Calculations on a substitutional vanadium impurity at the tantalum site in Hf2TaS4Te2 (P3m1, No. 156) (1 out of 4) with rVV10 yield a lattice constant a of 3.686 angstrom, a c lattice constant of 18.68 angstrom, an average nearest-neighbor distance at the 3-coordinate dopant site of 2.488 angstrom and an atomic volume change ΔΩ/Ω0 of 0.249 %. With r²SCAN, we obtain for HfNb2WN2 (P4mm, No. 99) a lattice constant a of 3.117 angstrom and a c lattice constant of 8.241 angstrom.